rev-vdW-DF2 run on RuCl4* → RuCl3* + Cl* on a RuSi(110) slab (CsCl type, Ru/Si-terminated) with a preadsorbed Cl coverage of 6.2 nm⁻², 0.97 nm² cell (remark: the saddle has no imaginary mode on a rigid slab; the surface itself rearranges; the layer rearranges into a higher form than its reference, and a lower one may exist; the search may have missed a lower arrangement of the layer) finished: d(Ru–Cl) at the transition state for the bond being cleaved = 2.75 Å, net QTAIM charge on the adsorbate in the transition state = -1.23 e, zero-point vibrational energy correction to the forward reaction barrier = -0.01 eV